Computed values

HSE06 hybrid DFT gives Sc4IrNi2Cu (R-3m, #166) a formation enthalpy of -0.65 eV per atom.
HSE06 hybrid DFT gives the (101) surface plane of Ti5Se4 (I4/m, #87) (9.7 Å thick film) an average DOS within approximately ±0.2 eV of the Fermi level of 0.487 states/eV per atom.
DFT-LDA predicts that a neutral K vacancy in KBaSb (P31m) (27-atom cell) (remark: doubtful: the moment doesn't fit the electron count, so bands are partly filled on this k-mesh) has a total magnetization of the cell of 0.686 Bohr magnetons and a maximum local spin moment of 0.068 Bohr magnetons.
r2SCAN meta-GGA gives a silicon dopant on an indium site in CsCl-type RhIn (Si doping level: 6.25%) an average DOS within approximately ±0.4 eV of the Fermi level of 0.509 states/eV per atom.
GGA-PBEsol gives a neutral nitrogen monovacancy in CaPtN (P42/mmc, #131) (cell size N_atoms = 24) an average DOS within approximately ±0.4 eV of the Fermi level of 0.304 states/eV per atom.
AM05 predicts that Pt2Ni3Si2 (C2/m, #12) (remark: doubtful: it includes the strain energy of another functional's geometry) has a formation enthalpy of -0.61 eV per atom.
GGA-PBEsol predicts that the (110) surface plane of HfTiGe4 (C2/m, #12) (11.8 Å thick film) has a surface energy γ of 1.38 J m-2.
BLYP+D3(BJ) gives Ba4ZnCdAs2Sb2 (Cm, #8) (remark: doubtful: the gap is so narrow that the bands may be inverted) a CBM effective mass of 0.13 m_0.
GGA-PBEsol predicts that the (110) surface plane of Ir2Co2NiAl5 (P2/m, #10) (7.9 Å thick film) has a work function Φ of 4.48 eV.
GGA-PBEsol predicts that a titanium dopant on a lanthanum site in La2Zr2O7 (Fd-3m, #227) (1 of 8 replaced) has a substitution energy of 3.06 eV.
PET-MAD-S 1.6 (machine-learned potential) gives BaCaTe2 (R-3m, #166) a V/N of 37.8 Å³ per atom.
HISS predicts that the (110) surface plane of LiSb3O4Cl2 (Amm2, #38) (7.5 Å thick film) has a calculated direct band gap of 4.155 eV.
DFT-LDA gives neutral arsenic on the indium site (site 2 of 4) in In7P3As4 (Imm2, #44) (relative to the pure elements, supercell of 28 atoms) (remark: doubtful: it includes the strain energy of another functional's geometry) a formation energy E_f of 1.72 eV.
GGA-PBEsol gives the (100) surface plane of Ni3In (I4/mmm, #139) (3.8 Å thick film) a surface energy γ of 1.75 J m-2.
r²SCAN+rVV10 gives the (110) surface of TaMn4Al3 (P4/mmm) (10.6 Å film) a magnetization M of 1.50 Bohr magnetons per atom.
PET-OMat-S (machine-learned potential) predicts that Pt5PdNi6 (Immm, #71) has a V/N of 13.3 Å³ per atom.
optB88-vdW gives neutral tellurium on the tin site (site 2 of 2) in SnPtS3Te (Cm, #8) (cell size N_atoms = 24) an average DOS within approximately ±0.4 eV of the Fermi level of 0.157 states/eV per atom.
GGA-PBEsol gives a neutral Sb vacancy in Y8SnSb3Te4 (R-3m) (32-atom cell, from the pure elements) a formation energy E_f of 3.50 eV.
HSE06 hybrid DFT predicts that an iron dopant on a molybdenum site (site 3 of 4) in Mo2SSe3 (Pmm2, #25) (1 of 8 replaced) has a calculated HOMO-LUMO gap of 0.060 eV, a total magnetization of the cell of 2 Bohr magnetons and a maximum local spin moment of 3.130 Bohr magnetons.
r2SCAN meta-GGA gives the (100) surface of Cs2CuAuBr6 (I4/mmm) (3.8 Å film) a CBM depth below vacuum of 5.12 eV.
r2SCAN meta-GGA predicts that the (11-20) surface plane of BaIrGaO6 (P312, #149) (10.4 Å thick film) has a CBM depth below vacuum of 5.76 eV.
MS-B86bl predicts that Nb3SnC (Cmcm, #63) has an average DOS within approximately ±0.4 eV of the Fermi level of 0.562 states/eV per atom.
r2SCAN meta-GGA predicts that the (100) surface plane of LaNiRuGe2 (I-4m2, #119) (10.2 Å thick film) has an average DOS within approximately ±0.2 eV of the Fermi level of 0.427 states/eV per atom.
HSE06 hybrid DFT predicts that the (11-20) surface plane of Ca2Mg6Y (P6/mmm, #191) (13.6 Å thick film) (remark: doubtful: it includes the strain energy of another functional's geometry) has a surface energy γ of 0.85 J m-2.